DFT results

With DD-PBE0 on HSE06 geometries, we obtain for B on the Si site paired with Ge on the Si site in alpha-quartz SiO₂ (charge 0, spin 1/2, about C1 symmetry) a net spin on all the B atoms of 0.00 electrons, a net spin on all the Ge atoms of -0.01 electrons, a net spin on all the O atoms of 1.01 electrons and a net spin on all the Si atoms of 0.00 electrons.
Calculations on B on a lattice site paired with Fe at an interstitial site in diamond cubic Si (charge +1, spin 2, about Cs symmetry) with DD-PBE0 on HSE06 geometries yield a net spin on all the B atoms of 0.08 electrons, a net spin on all the Fe atoms of 2.65 electrons and a net spin on all the Si atoms of 1.27 electrons.
With PBEsol on HSE06 geometries, we obtain for the B vacancy in h-BN (at the measured lattice, charge -2, spin 1/2, about Cs symmetry) a net spin on all the B atoms of 0.04 electrons and a net spin on all the N atoms of 0.96 electrons.